* perovskite polymorph of SrTiO₃, (110) film clamped to the lattice of BaSnO3, space group Cc, pseudocubic axes a ≤ b: GGA-PBEsol (remark: the same calculation in r2SCAN+rVV10 missed its lab check; the cell is polar, so this may be a frozen ferroelectric's response; r2SCAN+rVV10 missed a lab check of how strain shifts anatase's soft mode; omits the quantum motion that keeps real SrTiO3 non-polar) frequency of the soft mode polarized along a 94 cm^-1, soft-mode frequency along the b axis 94 cm^-1, frequency of the c-polarised soft phonon 94 cm^-1, relative contribution of the soft mode to the lattice dielectric constant along a 0.26, soft-mode fraction of the ionic dielectric constant along b 0.26, fraction of the c-axis ionic permittivity due to the soft mode 0.40
* the gas-phase dissociative electron attachment e⁻ + SnMe2(tBu) → SnMe2⁻ + tBu: ωB97M-V//ωB97X-D3(BJ) (remark: not checked against measurements) thermochemical threshold at 0 K 0.56 eV
* C on Si's site near the interface of SiO2 on the polar faces of 4H-SiC, 5.8 Å into the 4H-SiC from interface 1, the Si face, (0001), of 4H-SiC against SiO2: TASK (remark: one site in one model; shallow levels aren't counted) q (stable for all E_F in the 4H-SiC gap) 0.00 e
* gaseous ReO2(NMe2), name: (dimethylamido)dioxorhenium: ωB97M-V without VV10//ωB97X-D3(BJ) (remark: not checked against measurements) electronic contribution to the mean static polarizability 12.0 Å³
* interstitial Ti inside the layer in free-standing monolayer 2H-WSe2: r2SCAN+rVV10 (remark: the same atoms are lower as another defect; not checked against measurements) binding energy of the free neutral atom to the sheet (positive if bound) 1.75 eV
* aluminum (#225), isolated 0.69 nm thick (111) slab, 3 atomic layers thick, top surface covered by an ordered chlorine overlayer at 7.3 atoms nm⁻²: r²SCAN (remark: partly reconstructed from the ideal cut) perpendicular offset Δz of Cl above the highest-lying atom of the film 1.81 angstrom, closest contact distance from adsorbed chlorine to any aluminum atom 2.30 angstrom, shortest distance from adsorbed Cl to Cl 2.82 Å
* the aqueous cleavage of the Si-N bond of Si(NH2)3-NHSi(NH2)3 (a cluster model of silicon nitride) by acid hydrolysis with H3O⁺, 3 further explicit waters, etchant at 1 mol/L, associative path: ωB97M-V/SMD//B3LYP-D4 (remark: this method missed its lab check) free energy of the adduct INT4 relative to the isolated reactants at 25 °C -25.6 kJ mol⁻¹, relative free energy ΔG of the adduct IM5 at 25 °C (separated reactants taken as zero) -65.6 kJ mol⁻¹, Gibbs free energy of TS6 (Si-N bond cleavage) relative to the separated reactants at 25 °C -38.2 kJ mol⁻¹, relative Gibbs energy of the post-reaction complex (25 °C, separated reactants as zero) -126.2 kJ mol⁻¹
* post-reaction complex of the silylation HfCl₄ + SiH₂Cl₂ → Hf(SiHCl₂)Cl₃ + HCl in the gas phase, multiplicity = 1: ωB97X-D3(BJ) d(Hf–Cl) for the bond broken by the reaction 2.79 angstrom, Mayer bond order of the Hf–Cl bond broken in the reaction 0.34, d(H–Si) for the bond broken by the reaction 2.83 angstrom, Mayer bond order of the H–Si bond broken in the reaction 0.00, r(Hf–Si) for the bond made in the reaction 2.67 angstrom, Mayer bond order (MBO) of the Hf–Si bond created during the reaction 0.73
* amorphous mixed oxide of indium, gallium and zinc in the atomic proportions 1:3:2, O atom (bonded to 3 Ga and 1 Zn; 2.67 Å from the defect) at interstitial H (charge +1; as a hydroxyl; nearest metals Ga at 2.5 Å, In at 2.6 Å, Zn at 2.7 Å, Ga at 2.9 Å and Ga at 3.3 Å): r²SCAN (remark: such values missed their lab check; a learned potential made the glass) ¹⁷O quadrupolar coupling constant C_Q -2.36 MHz, η_Q 0.63
* amorphous InGaZnO₄ cooled from the melt at 3 K/ps, In atom (neighbours O at 2.10, 2.11, 2.16, 2.19 and 2.25 Å; nearest metal Zn at 3.18 Å; 3.46 Å from the defect) at an O vacancy (charge +1; the missing O was bonded to 3 Ga; nearest metals Ga at 1.9 Å, Ga at 1.9 Å, Ga at 2.2 Å, Ga at 2.9 Å and Zn at 3.4 Å): r²SCAN (remark: not checked against measurements; a learned potential made the glass; this method's Ga and In couplings were 30 to 70% too small in two measured radicals; the isotropic part lacks core polarization; this form is never the stable one in HSE06) ¹¹⁵In isotropic hyperfine coupling constant -25.4 MHz, principal ¹¹⁵In hyperfine coupling constant of least magnitude -24.8 MHz, ¹¹⁵In A-tensor principal value (middle by absolute value) -25.1 MHz, principal value of A(¹¹⁵In) with the largest magnitude -26.2 MHz
* Si0.5Ge0.5(100)-(2×1), with one H on each dimer atom, C atom (in C2H5O; bonded to 2 H, O and C) of reacted MeCHO (turned into C2H5O (with H from the slab, on Si)), coverage 0.82 per nm²: PBEsol ΔSCF on r2SCAN+rVV10 geometries (remark: one random arrangement of the alloy; other products may be lower) C 1s XPS binding energy referred to the vacuum level of the surface before adsorption and calibrated to a single measured peak 290.80 eV
* Ta₂AlC MAX phase, after r2SCAN structural relaxation: PBEsol + Boltzmann transport with a constant mean free path (remark: not checked against measurements) transverse Lorentz-force magnetoresistance Δρ/ρ (mean over three axes, B × MFP = 100 T nm) 0.74 %, transverse Lorentz-force magnetoresistance Δρ/ρ (mean over three axes, B × MFP = 1000 T nm) 29 %, longitudinal orbital magnetoresistance Δρ/ρ at Bℓ = 100 T nm, averaged over three axes 0.42 %, longitudinal orbital magnetoresistance Δρ/ρ at Bℓ = 1000 T nm, averaged over three axes 12 %
* homogeneous gas-phase protolytic reaction between SiH₂Cl₂ and (CH₃)₃CNH₂ producing SiH₂ClNHC(CH₃)₃ and HCl: transition-state theory with Eckart tunneling on PBE0-D3(BJ)//ωB97X-D3(BJ) (remark: the same calculation in ωB97M-V missed its lab check on rates) log10 k at 100 °C (high-pressure limit, k in cm³ molecule⁻¹ s⁻¹) -16.2, log10 k at 200 °C (high-pressure limit, k in cm³ molecule⁻¹ s⁻¹) -16.0, log10 k at 300 °C (high-pressure limit, k in cm³ molecule⁻¹ s⁻¹) -15.8, log10 k at 400 °C (high-pressure limit, k in cm³ molecule⁻¹ s⁻¹) -15.7
* gaseous NiF(OH), name: fluoro(hydroxo)nickel: ωB97X-D3(BJ) r(Ni-F) 1.734 angstrom, r(Ni-O) 1.716 angstrom, angle F-Ni-O 179 degrees
* CuAl2-type Zr₂Rh, after r2SCAN structural relaxation: HSE (remark: the lattice has imaginary phonons at 295 K in one or more functionals) Sharvin conductance per unit area through the (001) plane 0.576 ×10¹⁵ S/m², Sharvin conductance per unit area through the (100) plane 0.689 ×10¹⁵ S/m², Sharvin conductance per unit area through the (110) plane 0.666 ×10¹⁵ S/m², Sharvin conductance per unit area through the (101) plane 0.645 ×10¹⁵ S/m², Sharvin conductance per unit area through the (111) plane 0.666 ×10¹⁵ S/m²
* H–Ta pair (neutral atoms, isolated), lowest-energy electronic solution found, head-on encounter, energy as E_CM: scalar-relativistic ωB97M-V (remark: not checked against measurements) minimum internuclear distance at a collision energy of 300 eV 0.3667 angstrom, minimum internuclear distance at a collision energy of 1000 eV 0.2217 angstrom, minimum internuclear distance at a collision energy of 3000 eV 0.128 angstrom
* perovskite-type SrTiO₃/SrZrO₃ superlattice with (111) interfaces, 2 and 2 cation planes in turn, stress-free, space group Pc, pseudocubic axes a ≤ b ≤ c: PBEsol on r2SCAN+rVV10 geometries (remark: not checked against measurements) avg. Sr Born effective charge (BEC, aa component) 2.48 e, average Born effective charge of Sr along the b axis 2.53 e, average c-axis Born charge of strontium 2.53 e, avg. Ti Born effective charge (BEC, aa component) 6.67 e, average Born effective charge of Ti along the b axis 6.67 e, average c-axis Born charge of titanium 6.67 e
* reaction Hf(cyclo[CCHCHCHCH])* → Hf* + cyclo[CCHCHCHCH]* on Si-terminated HfSi(210) (axes b < c < a): optB88-vdW//rev-vdW-DF2 (remark: this method puts whole depositions too far uphill) ΔE_r (each adsorbed species calculated separately) 1.14 eV
* dissociation of adsorbed SiBr₃CH₃ into adsorbed SiBr₂CH₃ and Br on W(110): harmonic transition-state theory on r2SCAN+rVV10//rev-vdW-DF2 (remark: the same calculation in rev-vdW-DF2 missed its lab check on barriers) log10 k_fwd (s⁻¹) at 200 °C 11.2, log10 k_fwd (s⁻¹) at 300 °C 11.5, log10 k_fwd (s⁻¹) at 400 °C 11.7, 300 °C reverse rate constant per site at unit coverages, log10(k/s⁻¹) -13.5, log10 of the reactive sticking coefficient at 300 °C 0.0
* hydroxylated m-HfO₂(-111) with terminal and bridging OH coverages of 2.3 and 2.3 nm⁻², I atom (in HfI3; bonded to Hf, and to Hf of the surface; one of 2 alike) of reacted HfI4 (split into HfI3 (on Hf and O) and I (on Hf)), areal coverage of 0.76 per square nanometer: PBEsol ΔSCF on r2SCAN+rVV10 geometries (remark: not checked against measurements; other products may be lower) I 3d5/2 core-electron binding energy shift (ΔCEBE) relative to I bound to Hf in an isolated HfI₄ molecule -1.83 eV
* Ni(111) with adsorbed CH₂CH: rev-vdW-DF2 minimum bond length from adsorbed-species carbon to surface nickel 1.89 angstrom, minimum bond length from adsorbed-species hydrogen to surface nickel 1.77 angstrom, maximum C–H bond distance in the adsorbate 1.16 angstrom, length of the C–C bond in the adsorbed state 1.42 angstrom
* clean TiN(100), MoF6 adsorbed on a full inhibitor layer of butanal (bound by butanal → C4H7O* + ½ H2; 5.6 per nm²), surface cell area 1.78 nm², p = 10 Pa: transition-state theory on r2SCAN+rVV10 (remark: not checked against measurements; it binds more strongly between the inhibitors; the adsorbed precursor is ionized, so this holds only at about one per cell; with estimated vibrations) log10(equilibrium coverage) of the molecularly adsorbed species at 400 °C, as a fraction of sites and with reactions neglected -2.3
* single F atom interacting with a free-standing graphene sheet with one C vacancy: RPBE-D3(0) on r2SCAN+rVV10 geometries (remark: barely checked against measurements) energy required to remove the atom from its most stable site to the free-atom state 4.61 eV, energy relative to ½ F2 (at its deepest site) -3.63 eV
* lanthanum-doped HfO₂, antipolar orthorhombic phase (Pbca), 18.8% of cation sites doped, 4.69% of oxygen sites vacant as compensation, zero external stress, random alloy modelled by one Hf₂₆La₆O₆₁ SQS: r2SCAN+rVV10 (remark: not checked against measurements; the polar phase is strongly distorted; the antipolar phase is strongly distorted) relative energy with respect to the ferroelectric Pca2_1 phase -29.9 meV per formula unit
* gas-phase electron-impact dissociative ionization e + HSCH₂CH₂SH → CH₂SH⁺ + CH₂SH + 2e, parent molecule: 1,2-ethanedithiol: PBE0-D3(BJ)//ωB97X-D3(BJ) (remark: not checked against measurements) thermochemical threshold at 0 K 10.84 eV
* single Ni atom on freestanding 1T-ZrS₂ monolayer with two S vacancies at nearest sites on opposite faces, as-landed position, N_sheet = 46 with PBC: r2SCAN+rVV10 (remark: the spin state depends on the k-mesh) HOMO energy referenced to vacuum at the atom-bearing face -5.26 eV, E_LUMO − E_vac (atom side) -5.13 eV
* an isolated pair of neutral B and Re atoms, lowest electronic state found, head-on collision, by centre-of-mass energy: scalar-relativistic LDA (remark: not checked against measurements) minimum internuclear distance at a collision energy of 1000 eV 0.4161 angstrom, minimum internuclear distance at a collision energy of 3000 eV 0.2721 angstrom
* CH₃* on Co/Si-terminated CoSi(100), A = 1.17 nm²: rev-vdW-DF2 work function at a coverage of 6.8 per nm² 4.32 eV, average net Bader charge on each adsorbate at 6.8 nm^-2 -0.54 e, work function at a coverage of 8.5 per nm² 4.47 eV, average net Bader charge on each adsorbate at 8.5 nm^-2 -0.48 e, work function at a coverage of 10.2 per nm² 4.56 eV, average net Bader charge on each adsorbate at 10.2 nm^-2 -0.43 e
* gas-phase dissociative ionization e⁻ + PdCl2(PMe3) → PdCl(PMe3)⁺ + Cl + 2 e⁻: B2GP-PLYP-D3(BJ)//ωB97X-D3(BJ) (remark: not checked against measurements) thermochemical threshold at 0 K 10.44 eV
* bare β-Si3N4(0001), C atom (in C2H3O; bonded to O and C, and to N of the surface) of reacted acetic acid (split into C2H3O (on N and Si) and OH (on Si)), coverage 0.67 per nm²: r2SCAN ΔSCF on r2SCAN+rVV10 geometries (remark: not checked against measurements; the surface is metastable, as it has a lower form; other products may be lower; less sure, as electrons probably drifted into a level that the hole pulls down) ΔE_B(C 1s) relative to C coordinated by 2 O and one C in AcOH gas -1.32 eV, C 1s BE shift due to final-state effects (ref. C bound to 2 O and C in AcOH vapour) -3.16 eV
* Al(CH₃)Br* → Al(CH₃)* + Br* step on the Al-terminated γ-TiAl(110) slab: harmonic transition-state theory on RPBE//rev-vdW-DF2 log10 k_fwd (s⁻¹) at 200 °C 11.4, log10 k_fwd (s⁻¹) at 300 °C 11.6, log10 k_fwd (s⁻¹) at 400 °C 11.7, 300 °C reverse rate constant per site at unit coverages, log10(k/s⁻¹) 11.5
* wurtzite ZnO containing 33.3 at.% magnesium relative to total cations, 0 GPa, one Zn₃₂Mg₁₆O₄₈ quasirandom supercell, lowest of the unconstrained ferroelectric switching paths found, 48 formula units: r2SCAN+rVV10 average volume per cation in the transition-state structure 22.54 Å³, lattice parameter ratio c/a of the transition-state structure 1.333, calculated band gap E_g (at the transition state) 2.1 eV